Calculated properties

When P at the In position (P_In) in InAl3As4 in P-43m (an ordered alloy) is calculated with r2SCAN, the phosphorus Bader net charge at a total defect charge of +2 is -0.10 e, the phosphorus Bader net charge at a total defect charge of +1 is -0.01 e, the phosphorus Bader net charge at a total defect charge of 0 is 0.06 e and the phosphorus Bader net charge at a total defect charge of -1 is -0.23 e.
We ran r2SCAN on P at the O position (P_O) in monoclinic ZrO2 (on the 4e site with 3 Zr + 1 O neighbours at a mean 2.21 Å) and found that its phosphorus Bader net charge at a total defect charge of +7 is 3.78 e.